trigonal Ta$_{2}$Mo$_{3}$Ni$_{7}$P$_{11}$S$_{2}$ (0001) (P3m1) (slab: large) was studied in RPBE, where its CH$_{3}$ adsorption energy using the revised PBE functional of Hammer, Hansen and Nørskov equals 0.99 eV.